With SCAN, we obtain for chlorine substituting for oxygen (next to 3 Ca and 3 Cd) in Ca2CdO3 (P-3m1) (1 out of 12) (remark: doubtful: the moment doesn't fit the electron count, so bands are partly filled on this k-mesh) a total magnetic moment per cell of 0.555 Bohr magnetons and a maximum atom-resolved spin moment of 0.067 Bohr magnetons.

With PBEsol, we obtain for strontium substituting for potassium in Ag2K2Se4Ti (C222) (1 out of 8) a total magnetic moment per cell of 0.996 Bohr magnetons and a maximum atom-resolved spin moment of 0.239 Bohr magnetons.

Calculations on vanadium substituting for tin in stannite Cu2HgS4Sn (1 out of 4) with AM05 yield a total magnetic moment per cell of 0.926 Bohr magnetons and a maximum atom-resolved spin moment of 1.120 Bohr magnetons.

With HSE06, we obtain for tin substituting for antimony in Ba3PSb2 (P-62m) (Sn doping level: 25%) a total magnetic moment per cell of 1 Bohr magnetons and a maximum atom-resolved spin moment of 0.237 Bohr magnetons.

Calculations on the neutral scandium vacancy (6-fold site) in O4Sc2Zn (R3m) (periodic cell with 28 atoms) with LDA yield a total magnetic moment per cell of 3 Bohr magnetons and a maximum atom-resolved spin moment of 0.705 Bohr magnetons.

Calculations on the neutral phosphorus vacancy in Li2Na2P2Sr (R-3m) (periodic cell with 49 atoms) with r2SCAN (remark: doubtful) yield a total magnetic moment per cell of 0.250 Bohr magnetons and a maximum atom-resolved spin moment of 0.009 Bohr magnetons.

Calculations on the neutral platinum vacancy (next to 3 Ni and 9 Pt) in CoNi2Pt2 (R3m) (periodic cell with 35 atoms) with HSE06 (remark: doubtful: the cells may be in different spin or electronic states, so their differences needn't come from the stated change) yield a total magnetic moment per cell of 30.76 Bohr magnetons and a maximum atom-resolved spin moment of 2.266 Bohr magnetons.

With HSE06, we obtain for germanium substituting for bismuth in AsBiCs2Sr2 (P4mm) (1 out of 4) a total magnetic moment per cell of 1 Bohr magnetons and a maximum atom-resolved spin moment of 0.432 Bohr magnetons.

With rev-vdW-DF2, we obtain for boron substituting for silicon (site 3 of 4) in O2Si (P2_1/c) (1 out of 16) a total magnetic moment per cell of 1 Bohr magnetons and a maximum atom-resolved spin moment of 0.275 Bohr magnetons.

With rSCAN, we obtain for bismuth substituting for mercury (next to 1 S and 3 Se) in Cd4Hg2S5Se (P3m1) (1 out of 6) (remark: doubtful: the moment doesn't fit the electron count, so bands are partly filled on this k-mesh) a total magnetic moment per cell of 0.778 Bohr magnetons and a maximum atom-resolved spin moment of 0.062 Bohr magnetons.

With r2SCAN, we obtain for a neutral Rb interstitial in Rb2CdSn (Cmcm) (32-atom cell) (remark: doubtful: the moment doesn't fit the electron count, so bands are partly filled on this k-mesh) a total magnetic moment per cell of 0.748 Bohr magnetons and a maximum atom-resolved spin moment of 0.019 Bohr magnetons.

Calculations on cadmium substituting for indium in GeIn2O7Si (Cm) (1 out of 6) with PBEsol yield a total magnetic moment per cell of 0.990 Bohr magnetons and a maximum atom-resolved spin moment of 0.095 Bohr magnetons.